First-principles data

We ran HSE06+D3 on InSbSe in Pm and found that its cell volume per atom is 34.0 A^3/atom. When BaCaZn(110) surface in P4/mmm (5.5 Å thick layer) is calculated with r2SCAN, the average nearest-neighbor distance is 3.162 Å, the geometric slab thickness excluding atomic radii is 3.267 Å and the minimum distance between any two atoms is 3.007 Å. We ran r2SCAN on YRhZn4 in F-43m and found that its Voigt–Reuss–Hill shear modulus is 63.72 GPa, its polycrystalline Young's modulus (Hill) is 161.8 GPa, its second-order elastic constant C11 is 207.1 GPa, its second-order elastic constant C12 is 72.04 GPa, its second-order elastic constant C44 is 61.31 GPa and its isotropic Poisson ratio (VRH) is 0.270. We ran r2SCAN on the (11-20) surface of GaAl4P2As3 in R3m (7.9 Å film) and found that its surface energy γ is 0.87 J/m^2. When Ba2SrMg(110) surface in P4/mmm (15.3 Å thick layer) is calculated with PBEsol, the mean density of states in a window of roughly ±0.2 eV centred on E_F is 1.387 states/eV per atom. We ran r2SCAN+D3(BJ) on β-gallium(II) sulfide and found that its a is 3.579 Å and its c-axis lattice parameter is 15.51 Å. Experimentally, it has a = 3.59, c = 15.49 Å (hexagonal, layered). We ran r2SCAN on a neutral Fe vacancy (V_Fe) in Fe4Pt5 in I4/mmm (periodic cell with 27 atoms) and found that its average outward displacement of the defect's nearest neighbors is -0.012 Å and its maximum atomic displacement in the host lattice is 0.105 Å. When Ba4Se3Te in Pmmm is calculated with r2SCAN, the cell volume per atom is 38.5 A^3/atom.